rev-vdW-DF2 predicts that atomic H adsorbed on Ir(111) precovered with 1.2 (Cp) per nm² (1.61 nm² cell) (remark: this method missed its lab check on clean surfaces) has an E_f [reference species: H2(g)] of -0.47 eV.

r2SCAN+rVV10//rev-vdW-DF2 predicts that Al(acac)(CH3) adsorbed on Al/Cu-terminated η2-CuAl(001) (axes b < c < a) (acac: acetylacetonate) (remark: the same calculation in rev-vdW-DF2 missed its lab check) has an energy of formation from Al(s), CH4(g), H2O(g) and H2(g) of 2.50 eV.